Calculated properties

When Li2FeN2 in No. 72 (no spin) is calculated with r2SCAN+rVV10, the bulk elastic modulus is 108 GPa. We ran DFT-PBE on TaMoOs4Ga2 in P4/mmm and found that its bulk elastic modulus is 270 GPa. We ran DFT-PBE on Ti2TaRu2Rh in No. 164 (no spin) and found that its bulk elastic modulus is 216 GPa. When Ag2SnSe3 in Cc is calculated with r2SCAN+rVV10, the bulk elastic modulus is 33 GPa. We ran DFT-r2SCAN on OsReO6 in No. 123 and found that its bulk elastic modulus is 259 GPa. When Rb2SnAs2 in Ibam is calculated with r2SCAN+rVV10, the bulk elastic modulus is 21 GPa. When B1 CeP is calculated with DFT-PBE, the bulk elastic modulus is 71 GPa. When grattarolaite (Fe3O3(PO4)) in No. 160 is calculated with DFT-r2SCAN, the bulk elastic modulus is 155 GPa. We ran DFT-r2SCAN on MgB2O4 in No. 40 and found that its bulk elastic modulus is 181 GPa. When ullmannite-type BiIrTe is calculated with DFT-r2SCAN, the bulk elastic modulus is 120 GPa. When MnTaO3F3 in No. 146 is calculated with r2SCAN+U, the bulk elastic modulus is 44 GPa. When CsTlPb2F6 in Pmc21 is calculated with r2SCAN+rVV10, the bulk elastic modulus is 25 GPa. When GdAl3O6 in No. 176 is calculated with DFT-PBE, the bulk elastic modulus is 179 GPa. We ran DFT-r2SCAN on YGaWO6 in No. 149 and found that its bulk elastic modulus is 165 GPa. We ran r2SCAN+rVV10 on BaGe2As2 in No. 105 and found that its bulk elastic modulus is 52 GPa. We ran DFT-PBE on B2 HoMg and found that its bulk elastic modulus is 41 GPa.